bare monoclinic ZrO2(-111), surface Zr atom (bonded to 6 O, and to N of the adsorbate; 1.2 Å below the adsorbate-free surface's top heavy atom) beside reacted Ta(NtBu)(NEt2)3 (split into C12H29N3Ta (on O and Zr) and C4H10N (on Zr)), coverage 0.56 per nm²; r2SCAN ΔSCF on r2SCAN+rVV10 geometries (remark: its lab check passed, but had no case like this; other products may be lower; less sure for a transition metal in a compound); core-level Zr 3d5/2 binding-energy shift (relative to the substrate's own line) -0.51 eV; initial-state part of the Zr 3d5/2 shift (relative to the substrate's own line) -0.40 eV; final-state (screening) part of the Zr 3d5/2 shift (relative to the substrate's own line) -0.11 eV